Calculated properties

| formula | space group | theory | remark | K2PbSeTe–K2SnSeTe mixing energy (P21/m endmembers as reference) [meV atom⁻¹] |
|---|---|---|---|---|
| K4PbSe2SnTe2 | Pm | WC | doubtful: it includes the strain energy of another functional's geometry | 0.245 |